ordered NiSn1.25Ge0.75 (space group P-43m, no. 215) (+1.6% uniaxial strain along [001]) was studied in PBEsol (remark: without LO-TO splitting), where its top zone-centre optical mode equals 218 cm⁻¹.

YSc2GaN4 (space group Cmmm, no. 65) (-1.6% biaxial strain in the (001) plane) was studied in PBEsol on HSE06 bands + SOC, where its spherically averaged electron mobility μn (300 K) equals 535.0 cm2/V·s, its μn (∥ strain plane, avg., 300 K) equals 463.7 cm2/V·s, its out-of-plane electron mobility at room temperature under in-plane strain equals 677.6 cm2/V·s, its directionally averaged hole mobility at room temperature equals 283.3 cm2/V·s, its average hole mobility in the strained plane at room temperature equals 332.0 cm2/V·s and its 300 K hole mobility in the direction normal to the strained plane equals 186.1 cm2/V·s.

Cs3Au2I (space group Immm, no. 71) was studied in PBEsol, where its calculated VBM–CBM gap equals 2.66 eV.

RhCu2 (space group Fd-3m) was studied in PET-OMat-S (machine-learned potential), where its formation energy per atom equals 0.13 eV per atom.